First-principles data

At the r2SCAN+D3(BJ) level, an ultrathin sheet of silicon phosphide [R-3m] (2L) shows a cleavage energy of 0.33 J/m2.
According to r2SCAN+D3(BJ), an ultrathin sheet of germanium diarsenide [Pbam] (1-layer-thick film) has a cleavage energy of 0.37 J/m2.
According to rVV10, a sheet of InGa3TeSe3 [Cm] (2 layers) has a cleavage energy of 0.32 J/m2.
At the r2SCAN+D3(BJ) level, an ultrathin sheet of CaSr2I6 [C2/m] (2L) shows a cleavage energy of 0.16 J/m2.
At the r2SCAN+D3(BJ) level, a sheet of As2Se3 [P-3m1] (3 layers) shows a cleavage energy of 0.34 J/m2.
At the PET-MAD-S 1.6+D3(BJ) (machine-learned potential) level, an ultrathin sheet of 16H polytype of cadmium iodide [P6_3mc] (2L) shows a cleavage energy of 0.23 J/m2.
At the r2SCAN+D3(BJ) level, an ultrathin sheet of InSiTe3 [P-31m] (3L) shows a cleavage energy of 0.29 J/m2.
At the r2SCAN+D3(BJ) level, an ultrathin sheet of Sn2S3Te [C2/m] (1-layer-thick film) shows a cleavage energy of 0.28 J/m2.